{"compound": "Ti3Mo5", "space_group": "C2/m", "system": "(010) surface, 9.0 Å film", "method": "DFT-HSE06", "remark": "doubtful: it includes the strain energy of another functional's geometry", "surface energy [J/m2]": 2.59}
{"compound": "ZnAl3", "space_group": "C2/m", "system": "(010) surface, 5.6 Å film", "method": "DFT (LDA)", "remark": "doubtful: it includes the strain energy of another functional's geometry", "surface energy [J/m2]": 1.05}
{"compound": "(1 0 1) AuGaSe2 surface", "space_group": "P42/m", "system": "film thickness 17.6 Å", "method": "DFT-HSE06", "surface energy [J/m2]": 0.23}
{"compound": "(1 0 0) ScPt2Zn surface", "space_group": "I-4m2", "system": "film thickness 3.8 Å", "method": "SevenNet-0 (machine-learned potential)", "surface energy [J/m2]": 1.31}
{"compound": "(1 1 0) Sc2NiIn surface", "space_group": "P4/mmm", "system": "film thickness 6.7 Å", "method": "DFT-PBEsol", "surface energy [J/m2]": 1.31}
{"compound": "(11-20) CoPt3Cu3 surface", "space_group": "R3m", "system": "film thickness 5.3 Å", "method": "EAM (force field)", "surface energy [J/m2]": 2.14}
{"compound": "Hf2S", "space_group": "P63/mmc", "system": "(10-11) surface, 5.6 Å film", "method": "DFT-PBEsol", "surface energy [J/m2]": 2.03}
{"compound": "(0 0 1) Zr2RhNi6 surface", "space_group": "C2/m", "system": "film thickness 18.0 Å", "method": "DFT-PBEsol", "surface energy [J/m2]": 2.44}
{"compound": "(1 0 1) CdO surface", "space_group": "I4/m", "system": "film thickness 10.4 Å", "experiment": "CdO (Fm-3m): mean surface energy 0.5 J/m² (rough surface enthalpy from heat of dissolution of powder, heat of solution calorimetry)", "method": "PBEsol+D3(BJ)", "surface energy [J/m2]": 0.82}
{"compound": "(1 0 0) Co3B surface", "space_group": "Pnma", "system": "film thickness 10.2 Å", "method": "DFT-PBEsol", "surface energy [J/m2]": 3.23}
{"compound": "(1 0 0) Pt4Ni5 surface", "space_group": "I4/mmm", "system": "film thickness 15.6 Å", "method": "SevenNet-0 (machine-learned potential)", "surface energy [J/m2]": 1.99}
{"compound": "(11-20) VTa2NbC4 surface", "space_group": "R-3m", "system": "film thickness 6.2 Å", "method": "DFT-PBEsol", "surface energy [J/m2]": 3.51}
{"compound": "KBaBi", "space_group": "P63/mmc", "system": "(10-10) surface, 10.5 Å film", "method": "DFT-PBEsol", "surface energy [J/m2]": 0.74}
{"compound": "(1 1 0) Hf3Mn2Ag surface", "space_group": "P4/mmm", "system": "film thickness 8.8 Å", "method": "PET-OMat-S (machine-learned potential)", "surface energy [J/m2]": 1.79}
{"compound": "(1 1 0) Mg2IrZn2 surface", "space_group": "C2/c", "system": "film thickness 8.5 Å", "method": "r2SCAN-L", "remark": "doubtful: it includes the strain energy of another functional's geometry", "surface energy [J/m2]": 1.00}
{"compound": "Sc2BiSe", "space_group": "R3m", "system": "(11-20) surface, 7.8 Å film", "method": "DFT-HSE06", "remark": "doubtful: it includes the strain energy of another functional's geometry", "surface energy [J/m2]": 0.76}
{"compound": "CaNi2In2", "space_group": "C2/m", "system": "(010) surface, 11.9 Å film", "method": "DFT-HSE06", "remark": "doubtful: it includes the strain energy of another functional's geometry", "surface energy [J/m2]": 1.01}
{"compound": "(1 1 0) fcc Zr surface", "system": "film thickness 14.2 Å", "experiment": "Zr (α (hcp), P63/mmc): mean surface energy 1.9 J/m²", "method": "EAM (force field)", "surface energy [J/m2]": 1.63}
{"compound": "(1 0 0) VGe2 surface", "space_group": "I4/mmm", "system": "film thickness 8.1 Å", "method": "WC", "remark": "doubtful: it includes the strain energy of another functional's geometry", "surface energy [J/m2]": 1.95}
{"compound": "(1 0 0) KPbF2Br surface", "space_group": "Cmcm", "system": "film thickness 8.9 Å", "method": "DFT-r2SCAN", "surface energy [J/m2]": 0.35}
{"compound": "PdIn", "space_group": "C2/m", "system": "(100) surface, 12.2 Å film", "method": "PET-OMAD-S (machine-learned potential)", "surface energy [J/m2]": 1.48}
{"compound": "MgHf2Ir3", "space_group": "P4/mmm", "system": "(101) surface, 9.0 Å film", "method": "DFT (LDA)", "remark": "doubtful: it includes the strain energy of another functional's geometry", "surface energy [J/m2]": 2.86}
{"compound": "(0 0 1) Sc2TiNbGe2 surface", "space_group": "P-4m2", "system": "film thickness 14.6 Å", "method": "DFT-r2SCAN", "surface energy [J/m2]": 1.01}
{"compound": "TiNbAu", "space_group": "P4/nmm", "system": "(001) surface, 9.2 Å film", "method": "DFT-PBEsol", "surface energy [J/m2]": 1.66}
{"compound": "(0 1 0) double perovskite Ca2AlTaO6 surface", "system": "film thickness 8.1 Å", "method": "SevenNet-l3i5 (machine-learned potential)", "surface energy [J/m2]": 1.32}
{"compound": "(0 1 0) Cs4IrO4 surface", "space_group": "C2/m", "system": "film thickness 6.7 Å", "method": "DFT (LDA)", "remark": "doubtful: it includes the strain energy of another functional's geometry", "surface energy [J/m2]": 0.51}
{"compound": "(1 1 0) HfRhPdSn surface", "space_group": "F-43m", "system": "film thickness 4.6 Å", "method": "DFT (LDA)", "remark": "doubtful: it includes the strain energy of another functional's geometry", "surface energy [J/m2]": 1.63}
{"compound": "TaMoO4", "space_group": "I41md", "system": "(100) surface, 3.4 Å film", "method": "PBEsol+U", "remark": "doubtful: it includes the strain energy of another functional's geometry", "surface energy [J/m2]": 1.38}
{"compound": "(11-20) MgYCuP2 surface", "space_group": "P3m1", "system": "film thickness 8.0 Å", "method": "r2SCAN+D3(BJ)", "surface energy [J/m2]": 1.35}
{"compound": "(10-10) Ni3Al surface", "space_group": "P63/mmc", "system": "film thickness 8.7 Å", "method": "DFT-HSE06", "remark": "doubtful: it includes the strain energy of another functional's geometry", "surface energy [J/m2]": 1.82}
{"compound": "(1 0 0) Ba2O surface", "space_group": "P4/nmm", "system": "film thickness 7.6 Å", "method": "DFT-r2SCAN", "surface energy [J/m2]": 0.32}
{"compound": "(1 1 0) TaPtCuZn surface", "space_group": "F-43m", "system": "film thickness 8.7 Å", "method": "DFT-HSE06", "remark": "doubtful: it includes the strain energy of another functional's geometry", "surface energy [J/m2]": 2.08}